Formula	Theory	Remark	Computed E_gap with localized tail states counted [eV]
InGaZnO4, amorphous phase	HSE06 on r2SCAN+rVV10 cells	a learned potential made the glass	2.66